With r2SCAN+rVV10, we obtain for the reaction Cl* + MoOCl4 → MoOCl5* (bound by one of its O in the place of that Cl) on α-cristobalite SiO2(101) slab terminated with chlorine at 4.9 atoms/nm² (in-plane cell area 1.63 nm²) a qB(reacting Si, TS) from Bader charge analysis of 3.30 e, a qB(reacting Cl, TS) from Bader charge analysis of -0.65 e, a qB(reacting Mo, TS) from Bader charge analysis of 2.38 e and a qB(reacting O, TS) from Bader charge analysis of -0.95 e.

With r2SCAN+rVV10, we obtain for the reaction MoF6 → MoF5(Cl)* + F* (in which the surface's Si-Cl bond parts, with what it took from the surface in brackets) on β-Si3N4(0001) with 6.0 Cl and 6.0 NH per nm² (1.50 nm² cell) a qB(reacting Si, TS) from Bader charge analysis of 3.16 e, a qB(reacting Cl, TS) from Bader charge analysis of -0.55 e, a qB(reacting Mo, TS) from Bader charge analysis of 3.11 e and a qB(reacting F, TS) from Bader charge analysis of -0.77 e.

Calculations on the reaction C4H12NSi* → CH3* + C3H9NSi* at a full inhibitor layer of (dimethylamino)trimethylsilane (bound by SiMe3(NMe2) → SiC4H12N* + CH3*; 1.1 per nm²) on bare WC(0001), W-terminated (in-plane cell area 0.88 nm²) with r2SCAN+rVV10 yield a qB(reacting Si, TS) from Bader charge analysis of 1.30 e, a qB(reacting C, TS) from Bader charge analysis of -0.38 e and a qB(reacting N, TS) from Bader charge analysis of -1.47 e.

Calculations on the reaction C5H14NSi* → CH2* + C4H12NSi* at a full inhibitor layer of (dimethylamino)trimethylsilane (bound by SiMe3(NMe2) → SiC5H14N* + ½ H2; 2.0 per nm²) on bare Cu(100) (1.01 nm² cell) with r2SCAN+rVV10 (remark: an unconfirmed saddle) yield a qB(reacting Si, TS) from Bader charge analysis of 2.37 e, a qB(reacting C, TS) from Bader charge analysis of -0.57 e and a qB(reacting N, TS) from Bader charge analysis of -1.43 e.

Calculations on the reaction C5H13O2Si* + H2O → C5H14O3Si + H* at a full inhibitor layer of trimethoxy(propyl)silane (bound by Si(nPr)(OMe)3 + H* → SiC5H13O2* + CH4O; 2.0 per nm²) on amorphous WO3 slab with a surface OH density of 4.1 per nm², modeling the native oxide on tungsten (in-plane cell area 1.46 nm²) with r2SCAN+rVV10 (remark: one patch of a glass that a learned potential made) yield a qB(reacting Si, TS) from Bader charge analysis of 3.23 e and a qB(reacting H, TS) from Bader charge analysis of 0.66 e.

With r2SCAN+rVV10, we obtain for the reaction SiH3(NSi2H6) → SiH3* + NSi2H6* at a full inhibitor layer of butanethiol (bound by BuSH → C4H9S* + ½ H2; 6.1 per nm²), less one molecule per cell, on bare W(110) slab (in-plane cell area 1.48 nm²) (remark: other bonds change too; the inhibitors move aside, over an unknown barrier; the reference layer relaxed to a lower form) a qB(reacting Si, TS) from Bader charge analysis of 1.39 e and a qB(reacting N, TS) from Bader charge analysis of -2.22 e.

With r2SCAN+rVV10, we obtain for the reaction C5H14NSi* → CH2* + C4H12NSi* at a full inhibitor layer of (dimethylamino)trimethylsilane (bound by SiMe3(NMe2) → SiC5H14N* + ½ H2; 2.2 per nm²) on bare Ru(10-10) slab (in-plane cell area 0.92 nm²) (remark: r2SCAN+rVV10's magnetism here may be an artefact) a qB(reacting Si, TS) from Bader charge analysis of 2.84 e, a qB(reacting C, TS) from Bader charge analysis of -1.01 e and a qB(reacting N, TS) from Bader charge analysis of -1.39 e.

Calculations on the reaction C8H20NSi* → CH2* + C7H18NSi* at a full inhibitor layer of butyl(dimethylamino)dimethylsilane (bound by SiMe2(nBu)(NMe2) → SiC8H20N* + ½ H2; 2.0 per nm²) on bare Mo(110) slab (in-plane cell area 1.54 nm²) with r2SCAN+rVV10 (remark: an unconfirmed saddle) yield a qB(reacting Si, TS) from Bader charge analysis of 2.66 e, a qB(reacting C, TS) from Bader charge analysis of -1.26 e and a qB(reacting N, TS) from Bader charge analysis of -1.45 e.